Simulation summary

RbNH2SO3 (Cm, monoclinic) was studied in r2SCAN, where its density equals 2.55 g/cm³, its energy above competing phases equals 110 meV/atom and its cohesive energy equals 3.91 eV/atom.

Within r2SCAN+D4, FeOCl-type ZrNBr is found to have a density of 4.69 g/cm³ and an energy above competing phases of 33 meV/atom.

Ba2La2MgW2O12 (R-3, rhombohedral) was studied in r2SCAN, where its density equals 7.37 g/cm³, its energy above competing phases equals 1 meV/atom and its cohesive energy equals 6.49 eV/atom.

PbAl2S4 (Cccm) was studied in r2SCAN, where its density equals 3.95 g/cm³, its energy above competing phases equals 12 meV/atom and its cohesive energy equals 4.24 eV/atom. Measurements on PbAl2S4 (tetragonal) find a density of 4.05 g/cm³ (X-ray density).

Sr2SiSe3S (P2_1, monoclinic) was studied in r2SCAN, where its density equals 4.13 g/cm³, its energy above competing phases equals 5 meV/atom and its cohesive energy equals 4.35 eV/atom.

OsP2O (P21/m) was studied in r2SCAN, where its density equals 7.63 g/cm³, its energy above competing phases equals 286 meV/atom and its cohesive energy equals 5.25 eV/atom.

hilgardite-1A (Ca2B5O9Cl·H2O) (P1) was studied in r2SCAN, where its density equals 2.68 g/cm³, its energy above competing phases equals -3 meV/atom and its cohesive energy equals 6.05 eV/atom. Experiment gives it a density of 2.71 g/cm³ (hilgardite, triclinic, single crystal).

Within r2SCAN, CsKTeSe2 (Cmc21) is found to have a density of 4.15 g/cm³ and a cohesive energy of 2.77 eV/atom.

Within r2SCAN, FePTe (P2_1/c, monoclinic) is found to have a density of 7.16 g/cm³, an energy above competing phases of 74 meV/atom and a cohesive energy of 3.67 eV/atom.

Na7As3H2 (I4/mmm, tetragonal) was studied in PBEsol, where its density equals 2.45 g/cm³.

lead mercury iodide (PbHgI4) (Cm, monoclinic) was studied in optB86b-vdW, where its density equals 6.10 g/cm³.

NaAcRh4 intermetallic (F-43m, cubic) was studied in r2SCAN, where its density equals 9.92 g/cm³, its energy above competing phases equals 55 meV/atom, its cohesive energy equals 4.65 eV/atom and its states at Fermi level equals 1.29 per eV per atom.